[HSE03] tetragonal RuHfBa₂O₆ (space group P4/mmm), biaxially strained by +1.6% in the (001) plane, cell otherwise fixed (remark: not the ground state; doubtful: the k-mesh, or the interpolation on it, may be too coarse): maximum local spin moment = 1.579 μ_B
[hybrid DFT (HSE06)] orthorhombic TaFeO₄ (space group Cmmm) (remark: not the ground state): maximum local spin moment = 4.257 μ_B; vs expt.: TaFeO4 (P42/mnm): ordered moment = 2.96 μB (for Fe, 77 K)
[rev-vdW-DF2] orthorhombic TiMnO₂Br₂ (space group Pmm2), using the MnZrO₂Br₂ cell parameters: maximum local spin moment = 4.246 μ_B
[DFT (r2SCAN)] RbMn3VO9 (space group P-6c2): maximum local spin moment = 2.840 μ_B
[PBE+U] orthorhombic Rh₅Eu₂Si₄ (space group Fmmm): maximum local spin moment = 6.710 μ_B
[DFT (r2SCAN)] Mn7NiCr4O16 (space group C222): maximum local spin moment = 4.460 μ_B
[DFT (r2SCAN)] rhombohedral Fe₂BiLaO₆ (space group R3), under biaxial strain of -1.6% in the (0001) plane: maximum local spin moment = 3.911 μ_B, energy difference ΔE with respect to the unstrained lattice = 6.916 meV/atom, mean biaxial stress (tension positive) = -5.632 GPa
[PBE+U] orthorhombic Fe₃LaSrO₇ (space group Cmm2): maximum local spin moment = 4.170 μ_B
[DFT (r2SCAN)] monoclinic Cr₂Li₆O₇ (space group P2₁/c): maximum local spin moment = 1.990 μ_B
[DFT (r2SCAN)] CdCoO2 (space group Pbam): maximum local spin moment = 2.550 μ_B
[PBE+U] trigonal FePbLiF₆ (space group P3̄1c): maximum local spin moment = 4.420 μ_B
[PBE+U] monoclinic NiFeCu₂O₄ (space group P2/c): maximum local spin moment = 4.250 μ_B
[DFT (PBE)] orthorhombic CrLuB₄ (space group Pbam): maximum local spin moment = 0.950 μ_B
[r²SCAN+rVV10] monoclinic VCl₂ (space group C2/m), under biaxial strain of -3% in the (001) plane: maximum local spin moment = 2.532 μ_B
[DFT (PBEsol)] cubic TiSrLiH₆ (space group F4̄3m), uniaxially strained by -2% along [111]: maximum local spin moment = 0.641 μ_B, energy difference ΔE with respect to the unstrained lattice = 0.681 meV/atom, applied uniaxial stress (σ > 0 for tension) = -0.653 GPa
[DFT (PBEsol)] orthorhombic V₃TaO₈ (space group Cmmm), under biaxial strain of -1.6% in the (100) plane: maximum local spin moment = 1.362 μ_B, energy difference ΔE with respect to the unstrained lattice = 10.84 meV/atom, mean biaxial stress (tension positive) = -10.68 GPa